[PET-OMat-S (machine-learned potential)] triclinic HfNb3PdIn (P1) (remark: doubtful: the cell and its end members may not have kept one structure): energy of mixing from Nb4PdIn and Hf4PdIn in the Cmmm structure = 30.57 meV/atom